Calculated properties

With r2SCAN+rVV10, we obtain for Rh2LiGe in Immm, no. 71 a cell volume per atom of 12.5 Å³/atom.